DFT results

According to HSE06, B incorporated on the C sublattice in hexagonal AuZr$_{2}$C (space group P6$_{3}$/mmc, No. 194) (1 of 8 replaced) has an average DOS within approximately ±0.4 eV of the Fermi level of 0.588 states/eV per atom.
At the HSE06 level, Ca substituting for Sr in SrPd2Al (space group R-3m) (1 in 8) shows an average DOS within approximately ±0.4 eV of the Fermi level of 0.374 states/eV per atom.
According to WC, trigonal Mo$_{4}$TaCN$_{4}$ (space group P3m1, No. 156) has an average DOS within approximately ±0.4 eV of the Fermi level of 0.394 states/eV per atom.
According to HSE06+D3(BJ), Mo incorporated on the Nb sublattice in monoclinic Nb$_{2}$PdS$_{6}$ (space group C2/m, No. 12) (1 of 6 replaced) has an average DOS within approximately ±0.4 eV of the Fermi level of 0.130 states/eV per atom.
According to TM, La incorporated on the Y sublattice (11-fold site) in trigonal Bi$_{2}$GaY$_{6}$ (space group P31m, No. 157) (1 of 18 replaced) has an average DOS within approximately ±0.4 eV of the Fermi level of 1.312 states/eV per atom.
According to LDA, a neutral missing vanadium atom (next to 4 Ti and 4 V) in cubic V$_{3}$Ti (space group Fm$\bar{3}$m, No. 225) (32-site supercell) has an average DOS within approximately ±0.4 eV of the Fermi level of 1.626 states/eV per atom.
According to r2SCAN+D3(BJ)-ATM, Nb incorporated on the Al sublattice in B2 AlPd (space group Pm$\bar{3}$m, No. 221) (1 of 16 replaced) has an average DOS within approximately ±0.4 eV of the Fermi level of 0.412 states/eV per atom.
According to r2SCAN, Mn incorporated on the Mo sublattice in β-molybdenum diboride (1 of 8 replaced) has an average DOS within approximately ±0.4 eV of the Fermi level of 0.296 states/eV per atom.
According to PBEsol, monoclinic ScY$_{5}$Sb$_{6}$ (space group C2/m, No. 12) has an average DOS within approximately ±0.4 eV of the Fermi level of 0.168 states/eV per atom.
According to PBEsol, tetragonal Sn$_{4}$AgSb$_{5}$ (space group I4/mmm, No. 139) has an average DOS within approximately ±0.4 eV of the Fermi level of 0.497 states/eV per atom.
According to PBEsol, orthorhombic Ga$_{2}$Fe$_{3}$Re$_{3}$ (space group Pmmm, No. 47) has an average DOS within approximately ±0.4 eV of the Fermi level of 0.942 states/eV per atom, a near-E$_{F}$ spin polarization of -16.63 % and a maximum site-projected spin moment of 2.279 μB.
At the r2SCAN+SOC level, orthorhombic Ir$_{7}$CdV$_{8}$ (space group Fmmm, No. 69) (near pair) shows an average DOS within approximately ±0.4 eV of the Fermi level of 0.865 states/eV per atom.